With PBEsol+SOC, we obtain for a (100)-oriented surface of Co$_{2}$Ni$_{8}$Zn in C2/m (film 6.1 angstroms in thickness) a magnetic moment per atom of 0.78 μB/atom.
With HSE06, we obtain for a (101)-oriented surface of K$_{2}$MnCl$_{4}$Br$_{2}$ in I4/mmm (film 11.3 angstroms in thickness) a magnetic moment per atom of 0.33 μB/atom.
Calculations on a (110)-oriented surface of Ti$_{2}$FeIr in Fm$\bar{3}$m (film 6.4 angstroms in thickness) with r²SCAN+SOC (remark: doubtful) yield a magnetic moment per atom of 0.11 μB/atom.
With mBEEF, we obtain for a (110)-oriented surface of HfCrRuAl in F$\bar{4}$3m (film 6.6 angstroms in thickness) a magnetic moment per atom of 0.82 μB/atom.
Calculations on PrAgPb in P63mc with HSE06 (remark: not the ground state) yield a magnetic moment per atom of 0.76 μB/atom.
Calculations on a (100)-oriented film of Ti$_{3}$PdAl$_{2}$ (t$_{film}$ ≈ 10 Å, surface ∥ parent {110}_tet, Zn replacing the outermost Al) with GGA-PBEsol yield a magnetic moment per atom of 0.24 μB/atom.
With GGA-PBEsol, we obtain for the (10-10) surface of FrMnBr3 in P63/mmc (6.6 Å film) (remark: not the ground state) a magnetic moment per atom of 1.00 μB/atom.
Calculations on a (110)-oriented surface of ScCr$_{2}$Te$_{4}$ in C2/m (film 11.3 angstroms in thickness) with r²SCAN yield a magnetic moment per atom of 1.00 μB/atom.
With r²SCAN, we obtain for a (110)-oriented surface of SrMoF$_{6}$ in I4/m (film 4.3 angstroms in thickness) a magnetic moment per atom of 0.25 μB/atom.
With HSE06, we obtain for Co$_{2}$FeSi in Pm$\bar{3}$m a magnetic moment per atom of 1.50 μB/atom. Measurements on Co2FeSi (L2_1, Fm-3m) find a saturation moment per atom of 1.477 μB (10.2 K).
With GGA-PBEsol, we obtain for a (110)-oriented surface of MnGaB in Cmmm (film 5.5 angstroms in thickness) a magnetic moment per atom of 0.45 μB/atom.
Calculations on ferric oxide (Fe$_{2}$O$_{3}$) in R$\bar{3}$c with HSE06 (remark: doubtful: the run may have ended in a false, metastable or unconverged electronic or spin state) yield a magnetic moment per atom of 0.40 μB/atom. In experiments on Fe2O3 (R-3c), the saturation moment per atom is 0.002 μB (α (hematite), in a saturating field, along perpendicular to [111], weak ferromagnetic moment of canted antiferromagnet).